DFT results

Q: What does DD-RSH-CAM with spin-orbit coupling give for Zn$_2$GeS$_4$ in I$\bar{4}$?
A: The theoretical DD-RSH-CAM E$_g$(min. direct) − E$_g$(fundamental) is 0.00 eV.

Q: What does r²SCAN+rVV10 give for TlAg$_2$AlTe$_4$ in I$\bar{4}$?
A: The magnetic moment per atom is 0.00 μ_B/atom.

Q: What does r²SCAN+rVV10 give for ordered GaSb$_{0.75}$As$_{0.25}$ in I$\bar{4}$2m?
A: The equilibrium crystal shape (ECS) elongation is 1.01, the flatness of the Wulff polyhedron is 1, the dominant facet family's share of the equilibrium crystal shape (ECS) area is 52 %, the mean specific surface energy of the Wulff polyhedron is 0.733 J/m^2, the formation energy at a particle size of 5 nm is -0.094 eV atom⁻¹ and the degree of sphericity of the equilibrium crystal habit is 0.94.

Task: estimate the r2SCAN meta-GGA result for sulvanite Cu$_3$NbSe$_4$(100).
Answer: surface formation energy 0.46 J/m^2

Q: What does GGA-PBEsol give for ZrNbSn(001) in I4/mmm?
A: The surface formation energy is 1.37 J/m^2.

Task: estimate the r2SCAN meta-GGA result for CaLaAl(10$\bar{1}$3) in P6$_3$/mmc.
Answer: work function Φ 2.98 eV

Task: estimate the r2SCAN meta-GGA result for the C interstitial in Co$_2$MnSn in Fm$\bar{3}$m.
Answer: relaxation volume Ω$_{rel}$ of an interstitial carbon atom 12.2 Å^3 and Δμ$_{tot}$ of the cell upon incorporation of a single C atom 0.71 Bohr magnetons

Q: What does r2SCAN meta-GGA give for ordered Hg$_{0.2}$Zn$_{0.8}$S in I$\bar{4}$?
A: The electronic contribution to the dielectric constant from r2SCAN is 5.96.

Task: estimate the r2SCAN meta-GGA result for Hg$_{15}$Cd$_{16}$IrO$_{16}$Se$_{16}$ in P1.
Answer: shear elastic modulus 12 GPa and modulus of elasticity 35 GPa

Task: estimate the r2SCAN meta-GGA result for BaV2O6 in Pnma.
Answer: magnetic moment per atom 0.00 μ_B/atom

Task: estimate the r2SCAN meta-GGA result for RhPt$_2$Bi$_4$ in C2/m.
Answer: magnetic moment per atom 0.00 μ_B/atom

Task: estimate the HSE06 hybrid DFT result for K$_2$Te$_3$ in Cmc2$_1$.
Answer: theoretical smallest direct band-gap energy E$_g$,dir 1.09 eV and theoretical band-gap energy (incl. SOC) 0.88 eV

Task: estimate the r²SCAN+U result for ZnScMo$_3$O$_8$ in Cc.
Answer: shear elastic modulus 49 GPa and modulus of elasticity 132 GPa

Task: estimate the GGA-PBEsol result for Sc$_2$Zr$_5$O$_{13}$ in R3.
Answer: magnetic moment per atom 0.00 μ_B/atom

Q: What does HSE06 hybrid DFT give for Na2UTiO6 in P21/c?
A: The theoretical smallest direct band-gap energy E$_g$,dir is 3.85 eV.

Task: estimate the r2SCAN meta-GGA result for LiScSe$_2$ in R$\bar{3}$m.
Answer: magnetic moment per atom 0.00 μ_B/atom